Computed values

crystal; case; method; remark; E_ads (negative for stable adsorption) [eV]
HNMe2 adsorbed on Ru(0001), with a quarter layer of O in hcp hollows (2×2); undissociated, 0.99 molecules/nm²; rev-vdW-DF2; not checked against measurements; -1.49
bis(N,N'-diisopropylacetamidinato)nickel adsorbed on α-cristobalite SiO2(101) with 4.9 single silanols per nm²; coverage 0.61 per nm², intact; RPBE-D3//r2SCAN+rVV10; the same calculation in r2SCAN+rVV10 missed its lab check; -1.69